Task: estimate the WC result for orthorhombic CsLaCdS3 (Cmcm, #63).
Answer: strong-absorption onset (α = 10 μm⁻¹) 3.211 eV, R(589 nm) 19.05 %, refractive index n (λ = 589 nm) 2.549, optical constant k at λ = 589 nm 0.000, refractive index n (λ = 193 nm) 1.899 and optical constant k at λ = 193 nm 1.630

Task: estimate the PBEsol+DMFT result for tetragonal MnCu4ZnIn2 (P4/mmm, #123).
Answer: max. long-lived d moment (PM state) 3.416 μB and largest instantaneous d-shell magnetic moment 3.569 μB

Task: estimate the DFT (PBEsol) result for Hf4GaSn (P4/mcc) (1 + 1 superlattice).
Answer: R(589 nm) 42.30 %, refractive index n (λ = 589 nm) 3.446 and optical constant k at λ = 193 nm 2.679

Task: estimate the rev-vdW-DF2 result for monoclinic TaNbSe2S2 (Cm, #8) (1/1 superlattice).
Answer: N(E) within ~0.4 eV of EF 0.509 states/eV per atom

Task: estimate the DFT (PBEsol) result for tetragonal Fe2RuRhPt2 (P4mm, #99) (1/1 superlattice) (remark: not the ground state).
Answer: density 14.80 g/cm^3, average nearest-neighbour interatomic distance 2.567 Å, lattice parameter a 2.676 Å, unit-cell parameter c 11.06 Å, Rh–neighbour distance averaged over the 12 closest atoms 2.668 Å and Ru–neighbour distance averaged over the 12 closest atoms 2.647 Å

Task: estimate the DFT (r2SCAN) result for orthorhombic Ru2Ge (Pnma, #62).
Answer: enthalpy of formation -0.08 eV/atom

Task: estimate the SOGGA result for MgCdS2 (I-42d).
Answer: hole effective mass (harmonic mean over directions) 0.499 m₀

Q: What does MACE-MPA-0 (machine-learned potential) give for K2TiCl5 (P4/mmm)?
A: The Hill-averaged shear modulus GH is 4.63 GPa, the Young's modulus (Voigt–Reuss–Hill average) is 12.62 GPa, the elastic stiffness coefficient c11 is 30.11 GPa, the elastic stiffness coefficient c12 is 2.16 GPa, the elastic stiffness coefficient c13 is 7.43 GPa and the elastic stiffness coefficient c33 is 51.93 GPa.

Q: What does DFT (r2SCAN) give for CuAgSc2S4 (I-4) (1 + 1 superlattice)?
A: The calculated VBM–CBM gap is 1.53 eV.

Q: What does WC give for hexagonal SrAuBi (P63mc, #186) (remark: doubtful: it includes the strain energy of another functional's geometry)?
A: The enthalpy of formation is -0.74 eV/atom.

Q: What does hybrid DFT (HSE06) give for cubic TaCo2Al (Fm-3m, #225)?
A: The bulk elastic modulus is 197 GPa.

Q: What does PET-OMat-S (machine-learned potential) give for triclinic Sn3Pb3SeSTe4 (P1, #1) (2/2 superlattice)?
A: The enthalpy of formation is -0.39 eV/atom.

Q: What does DFT (PBEsol) give for tetragonal Sc2Ag2Cu2InGa (P-4m2, #115) (1/1 superlattice)?
A: The Debye temperature from elastic wave velocities is 275.1 K.

Q: What does vdW-DF2 give for tetragonal SrLiCuO2 (P-4m2, #115) (2/2 superlattice)?
A: The enthalpy of formation is -2.08 eV/atom.

Task: estimate the PET-OMat-S (machine-learned potential) result for monoclinic NaCdInS3 (Cm, #8).
Answer: enthalpy of formation -0.78 eV/atom

Task: estimate the DFT (PBEsol) result for tetragonal MnFeAl4 (P4/mmm, #123).
Answer: transverse sound velocity vt of the polycrystalline aggregate 4.655 km/s and Debye temperature from elastic wave velocities 657.1 K

Q: What does PET-OMAD-S (machine-learned potential) give for monoclinic In2Ag3Au3Sb2 (P21/m, #11) (2/2 superlattice) (remark: doubtful: it relaxed to a cell whose proportions differ from the given one's by over 8%)?
A: The bulk elastic modulus is 84 GPa.

Task: estimate the DFT (r2SCAN) result for hexagonal HfZrN2 (P63/mmc, #194).
Answer: enthalpy of formation -2.05 eV/atom

Q: What does hybrid DFT (HSE06) give for orthorhombic Cu10InPb (Pmmm, #47)?
A: The N(E) within ~0.4 eV of EF is 0.217 states/eV per atom.

Task: estimate the HSE06+D3(BJ) result for a 2D sheet of InGaSe2 (2L, parallel orientation, Se eclipsing Se) (remark: doubtful).
Answer: ionization potential (IP) 5.97 eV

Q: What does DFT (PBEsol) give for tetragonal CaMnO2 (P4/mmm, #123) (1/1 superlattice) (remark: not the ground state)?
A: The magnetic moment per atom is 1.24 μ_B/atom.

Task: estimate the DFT (PBEsol) result for monoclinic VFe2NiPt (P2/m, #10) (1/1 superlattice) (remark: doubtful).
Answer: density 11.43 g/cm^3, average nearest-neighbour interatomic distance 2.501 Å, lattice parameter a 5.751 Å, b lattice parameter 3.598 Å, unit-cell parameter c 5.851 Å and conventional unit cell angle β 91.62 degrees

Q: What does PET-OMat-S+D3(BJ) (machine-learned potential) give for BeGa2Te4 (I-4)?
A: The bulk elastic modulus is 39 GPa.

Q: What does MACE-MPA-0+D3(BJ) (machine-learned potential) give for rhombohedral HfTiFe3As2 (R3m, #160) (2/2 superlattice)?
A: The mean atomic volume is 13.4 Å³ per atom.